crystal; symmetry; system; method; remark; result
Cu7GaAl4; P-1; -; DFT-PBEsol; -; density of states within about 0.4 eV of the Fermi level 0.229 states/eV per atom
CsRbTlSb; Imm2; (010) surface, 12.4 Å film; HSEsol; -; calculated band gap 0.55 eV
TiPtCoCu; P21/m; -; EAM (force field); doubtful: the cell and its end members may not have kept one structure; energy of mixing from TiPtCu2 and TiPtCo2 in the P21/m structure -5.083 meV/atom
LaTaN2O; P21/m; -; r²SCAN+D3(BJ)-ATM; -; volume 17.4 Å³ per atom